Calculated properties

Task: estimate the PET-OMat-S (machine-learned potential) result for the (11-20) surface of HgZn₂Te₃ (P3m1, trigonal) (8.8 Å film).
Answer: surface energy 0.1 J/m2

Task: estimate the LDA result for the (100) surface of CaRhSi (P4/nmm, tetragonal) (10.2 Å film) (remark: doubtful: it includes the strain energy of another functional's geometry).
Answer: surface energy 1.4 J/m2